DFT results

monoclinic intermetallic MnIr$_2$ (Cm, #8) / r²SCAN / DOS at the Fermi level: 0.64 per eV per atom
orthorhombic SSeSn (Pmn2$_1$, #31) / r2SCAN+rVV10 / C44: 10.0 GPa / C55: 8.4 GPa / C66: 44.2 GPa
La2Pd2Pt4Si (I4/mmm) / r²SCAN / average partial charge on lanthanum by Bader partitioning: 1.68 e / average partial charge on palladium by Bader partitioning: -0.45 e / average partial charge on platinum by Bader partitioning: -0.98 e / average partial charge on silicon by Bader partitioning: 1.44 e
orthorhombic intermetallic La$_2$AgAuZn$_4$ (Amm2, #38) / r²SCAN / volume-specific absorption cross-section σ$_{abs}$/V of a small sphere in H₂O (400–700 nm): 20 μm²/μm³ / volume-specific absorption cross-section σ$_{abs}$/V of a small sphere in H₂O (700–1350 nm): 5.4 μm²/μm³
monoclinic RbCaCoBr$_5$ (rubidium calcium cobalt bromide) (C2/c, #15) / HSE / largest magnitude of the magnetisation integrated over one Co-centred atomic sphere: 2.63 μ_B
Ca2MnIrO6 (P21/m) / r2SCAN+U / ΔH$_f$: -2.24 eV/atom
ZrGeSi (Cmcm) / r²SCAN / number of 3p electrons per silicon atom in filled states: 2.8 / DOS-weighted average of E − E$_F$ over occupied Si 3p states: -4.08 eV
Rb3Au3Sb2 (R-3m) / HSE / computed lowest direct bandgap: 1.70 eV / computed fundamental gap including spin–orbit effects: 1.46 eV / computed smallest same-k valence-to-conduction gap with SOC: 1.64 eV